Simulation summary

| Crystal | Symmetry | System | Theory | Remark | Result |
|---|---|---|---|---|---|
| Fe$_3$Al (103) surface | #123 | - | r2SCAN | - | vacuum work function 4.4 eV |
| KBaMgMn2As3 | P4/nmm | - | r2SCAN+rVV10 | - | largest local moment 4.00 μ_B; J$_s$ 0.00 T; energetic preference for ferromagnetism over the lowest-lying alternative ordering -413 meV per magnetic atom |
| LaTa6Mo2C8 | P-1 | - | r2SCAN | - | G 88 GPa; Young's modulus E 229 GPa |
| MnAlO3 | P-1 | - | r2SCAN+U | - | mass per unit volume 4.58 g/cm3; decomposition energy (negative if stable) 45 meV atom⁻¹ |
| Mg$_{11}$InSe$_8$S$_4$ | #1 | - | HSEsol | - | average volume per atom 25 A^3/atom |
| D023 TiAl$_3$ (114) surface | #139 | - | the study of adsorption in HSE06+D4 (starting from r2SCAN's structures) | - | HSE06+D4 adsorption energy of hydrogen -0.67 eV; HSE06+D4 adsorption energy of nitrogen -1.83 eV; difference in adsorption energies ΔE$_{ads}$(H) − ΔE$_{ads}$(N) from D4-corrected HSE06 1.16 eV |
| K$_2$W$_2$O$_7$ | #64 | - | G0W0 with spin-orbit coupling | - | computed energy gap 6.2 eV |
| La$_5$BiS$_9$ | #36 | - | r2SCAN+rVV10 | - | mass per unit volume 5.17 g/cm3; decomposition energy (negative if stable) 16 meV atom⁻¹; cohesive energy 5.59 eV/atom |
| Sr2Al(PO4)(OH)4 | I-4 | - | r2SCAN | - | computed energy gap 5.7 eV |
| Mn4SnBi3 | P63/mmc | - | r2SCAN+rVV10 | - | G 30 GPa; Young's modulus E 77 GPa |
| W$_2$SbTe$_3$ | #31 | - | r2SCAN+rVV10 | - | average volume per atom 25 A^3/atom |
| Hf2Pd4Pt9 | I4/m | - | r2SCAN | - | mass per unit volume 17.90 g/cm3; decomposition energy (negative if stable) 72 meV atom⁻¹; cohesive energy 5.91 eV/atom; density of states at the Fermi energy 0.59 per eV per atom |
| Ba$_2$BiRuO$_6$ | #194 | - | PET-OMat corrected by r2SCAN, by classical dynamics | - | activation energy of oxygen self-diffusion with 2% vacancies on the oxygen sublattice from molecular dynamics with a DFT-corrected interatomic potential 0.56 eV; base-10 logarithm of the oxygen tracer diffusivity D* (or its upper bound) at 1200 K and 2% vacancies on the O sublattice, by MD using a DFT-corrected machine-learning potential -6.67 cm²/s; log₁₀ σ_O (ionic, 1200 K, 2% of O sites vacant, value or upper limit) -1.37 log₁₀ of S/cm |
| CaSc$_2$Te$_4$ | #10 | - | r2SCAN+rVV10 | - | average volume per atom 31 A^3/atom |
| Ni$_2$BeSi$_2$ | #164 | - | r2SCAN | - | average volume per atom 11 A^3/atom |
| Pm31MgN31S | I4mm | - | r2SCAN | - | E$_{form}$ -1.7 eV/atom |
| TiCuGe (112) surface | #139 | slab: large | RPBE | - | adsorption energy of atomic hydrogen at the GGA-RPBE level -0.26 eV; adsorption energy of atomic nitrogen at the GGA-RPBE level -0.32 eV; hydrogen adsorption energy minus nitrogen adsorption energy calculated with the RPBE functional 0.06 eV |
| LiSr$_3$VO$_6$ | #167 | - | PBEsol | - | magnetization M 0.0 μ_B/atom |
| WMoC (210) surface | #14 | - | r2SCAN | - | surface energy σ 3.0 J/m^2 |
| AgInGeS4 | Pnma | - | r2SCAN | - | bulk modulus B$_0$ 62 GPa |
| K2Ga7Te | R-3m | - | r2SCAN+rVV10 | - | magnetization M 0.0 μ_B/atom |
| ZrTi$_2$N | #65 | - | r2SCAN | - | average volume per atom 15 A^3/atom |
| Ca$_2$HgAl | #225 | - | r2SCAN | - | bulk modulus B$_0$ 40 GPa |
| Y2Zr2O7 | Ama2 | (100) surface, against: InP | band alignment (HSE06, as a correction to r2SCAN) | a learned potential puts a cut that couldn't be used 0.29 J/m² lower | conduction-band discontinuity ΔE$_C$ with respect to InP (HSE06 hybrid functional) 2.99 eV; HSE06 VBO for holes coming from InP 0.93 eV; HSE06 barrier min(Φ$_e$, Φ$_h$) for injection from InP at the most stable surface 0.93 eV |